First-principles data

According to PBEsol, HfZrTiPd2Ni2As4 in #6 has a ΔH_mix relative to Zr2TiPd2Ni2As4 (Pm) and Hf2TiPd2Ni2As4 (Pm) of 0.652 meV atom⁻¹.